First-principles data

ordered AlAs0.5Sb0.5 (Amm2) by HSE06 (remark: doubtful: it includes the strain energy of another functional's geometry) → formation energy per atom -0.04 eV atom⁻¹